At the ωB97M-V/SMD//B3LYP-D4 level, the aqueous reaction H2O2 + Se(GeH3)(GeH2OH) → H2O + Se(GeH3)(OGeH2OH) (undissociated molecules at 1 mol/L in pure water, no explicit solvent) (remark: checked against only a few measurements) shows a reaction Gibbs energy Δ_rG at 25 °C of -188.1 kJ mol⁻¹ and a ΔE_rxn (electronic) of -202.2 kJ mol⁻¹. According to PW6B95-D3(BJ)//ωB97X-D3(BJ) (ωB97X-V for some structures), the product complex of the gas-phase ligand exchange WOF4 + Ga(CH3)3 → WO(CH3)F3 + Ga(CH3)2F (singlet) (remark: not checked against measurements) has an enthalpy at 298 K with respect to the infinitely separated reactants of -96.1 kJ mol⁻¹. According to r2SCAN on HSE06 geometries, an aluminum-for-tin substitution complexed with an aluminum-for-tin substitution in rutile tin dioxide (P42/mnm) (charge -1, spin 1/2, about Cs symmetry, nucleus: O with 1 Al at 1.97 Å and 2 Sn at 2.07 to 2.08 Å, 2.79 Å from the atom with the most spin, mean of 2 alike) has an electric quadrupole interaction constant eQV_zz/h of O-17 of 5.74 MHz and an atomic spin population (Voronoi partitioning) of 0.035 electrons. At the rev-vdW-DF2 level, the reaction of adsorbed RuCl4 with adsorbed Si to give adsorbed RuCl3 and adsorbed SiCl on Ru(0001) pre-covered with 11.8 Si atoms per nm² (supercell area of 1.02 nm²) (remark: this method missed its lab check on clean surfaces' barriers; the layer has a lower arrangement that the search missed; the barrier may be too high, as the path starts above the reactants' lowest state; the surface itself rearranges; a lower path, on which other bonds change too, may exist; only an estimate, as no saddle converged) shows a ΔΔE_TS (covered − clean, each vs. gas phase) of 1.92 eV. According to rev-vdW-DF2, an ordered monolayer of the thiol C6H5F9S (R-SH → RS* + H*, R = 1H,1H,2H,2H-perfluorohexyl, H* on a surface anion) on bare (001)-oriented monoclinic HfO2 surface (surface density 2.53 molecules per nm², 2 in each cell) (remark: this kind of calculation missed its lab check; such tilts were far too large) has a tail tilt ⟨θ⟩ from the surface normal of 54.5 °. According to r2SCAN + transition-state theory, V_O in amorphous In-Ga-O (In:Ga = 2:1 at. ratio) (model 8 (180 atoms/cell)) (remark: a learned potential made the glass; not checked against measurements) has a log10 of the diffusion pre-exponential factor D_0 in cm²/s, charge state +2, 100 to 400 °C of -2.7. According to LAK on r2SCAN geometries, an O atom (neighbours Ga at 1.83 Å (which has 3 O), Ga at 1.92 Å (5 O), In at 2.17 Å (5 O); 2.92 Å from the defect) at an O vacancy holding one H (charge 0; as H on metal; the missing O was bonded to 1 Ga and 3 Zn; nearest metals Zn at 1.7 Å, Zn at 1.9 Å, Ga at 2.1 Å, Zn at 2.2 Å and In at 3.4 Å) in glassy InGaZnO4 (remark: a learned potential made the glass; it may ionize in a larger cell; this form is never the stable one in HSE06) has a local s spin magnetization inside the PAW sphere of 0.004 electrons and a p contribution to the atom's net spin in its projector augmented-wave (PAW) sphere of 0.031 electrons. At the HSE06 level, a vacancy on the magnesium sublattice complexed with a titanium-for-magnesium substitution in rock-salt magnesium oxide (charge -1, spin 1/2, about Cs symmetry, nucleus: O with 1 Ti at 1.95 Å and 4 Mg at 2.01 to 2.15 Å, 1.95 Å from the atom with the most spin) shows a l = 1 component of the spin population in the atom's PAW sphere of -0.009 electrons. According to r2SCAN+rVV10, a wurtzite Al0.67Sc0.33N(0001) thin-film capacitor with its top and bottom Mo(110) electrodes shorted together (8 cation planes thick, ordered alloy with zigzag chains of the rarer cation, bcc Mo strained to fit the film, abrupt single-domain model, with Sc in place of all the outermost cations at its top interface, polarized away from the top interface, at the interface that the polarization points toward) (remark: not checked against measurements) has a vertical distance between the outermost film cations and the electrode's surface plane of 2.59 Å, a vertical buckling in the electrode's terminating layer at the interface of 0.33 Å, an areal Bader charge density of the nearer half of the electrode of -3.32 e/nm², a ⟨q_Bader⟩ of the film's outermost N atoms of -2.21 e and a maximum N–cation rumpling at the film's termination (positive for N outward) of -0.42 Å. According to PBEsol on r2SCAN geometries, the cadmium interstitial in Ta5N6 (P63/mcm) (remark: not checked against measurements) has a dissolution energy of Cd, referenced to bulk Cd of 4.35 eV. At the HSE06 band edges on the r2SCAN+rVV10 line-up level, an orthorhombic (Pca2_1) ZrO2(001) ferroelectric capacitor with Zr-terminated ZrN(111) electrodes at zero bias (single-domain slab with 8 cation planes, rock-salt-structured ZrN strained to match it, abrupt contacts, P = 0 for cubic fluorite) (remark: this method missed its lab check; the electrode is strained by up to 6.2%; a band edge is near the Fermi level in r2SCAN+rVV10, so carriers may spill into the film; electrons in the film probably pin an interface's barrier) shows an n-type SBH (polarization into the interface) of 0.57 eV. According to r2SCAN with semicore states, an In atom (bonded to 5 O at 2.02 to 2.38 Å) in glassy In2O3 (quenched sample no. 7, free of defects) (remark: such values missed their lab check, which had only other elements; a learned potential made the glass) has a ¹¹⁵In nuclear quadrupole coupling constant (C_Q) of 361 MHz.